DFT results

With r2SCAN+rVV10, we obtain for an unsupported w-AlN(0001) film (P6_3mc, 6 cation layers) (2×2 supercell, 4 NH2⁻ adsorbed on the positive surface and as many H⁺ on the negative surface per 33 Å² cell) (remark: not checked against measurements; includes the effect of the field from its faces' net charge) a half the slab's total excess 2D stress along the 6.20 Å lattice vector (tensile positive) of 0.29 N/m, an excess stress per surface transverse to the 6.20 Å cell edge (positive values tensile) of 0.63 N/m and an abs. excess shear stress (per face, along the 6.20 Å cell axis) of 0.00 N/m.